formula  case  functional  shortest ruthenium-ruthenium bond from adsorbate to surface [Å]  shortest C-Ru distance (adsorbate C, surface Ru) [Å]  length of the longest Ru-C bond within the adsorbed species [Å]  max. C-C bond length (adsorbate) [Å]  length of the longest C-O bond within the adsorbed species [Å]
Ru(C2H5)Cp(CO)2 adsorbed on Ru(0001) precovered with 10.1 O per nm²  1.59 nm² cell  rev-vdW-DF2  2.80  2.00  2.33  1.51  1.19